InGaAs2, recoiling As atom, CuAu-ordered zinc blende structure, bonded to 2 Ga and 2 In, 144-atom cell at 0 K, kicked along [0.53 -1 -0.79], 57° from pointing at a bonded neighbour, on a line that passes 1.5 Å from the In atom 4.7 Å ahead, one trajectory after a recoil of 11.9 eV by r2SCAN molecular dynamics → number of vacant As sites left 1, number of vacant Ga sites left 0.00, number of vacant In sites left 0.00, number of atoms left out of place (interstitial, shifted or on another element's site) 1, number of atoms that took a like atom's site 0.00, final distance of the struck atom from its site 5.6 Å